* C₆H₈N₁₀ (space group P2₁/c, monoclinic): r2SCAN+SOC energy separation of the spin-split valence bands 0.00 meV, spin-splitting parameter α of the valence band 0.00 eV Å, SOC-induced conduction-band spin splitting 0.00 meV, spin-splitting coefficient α for conduction electrons 0.00 eV Å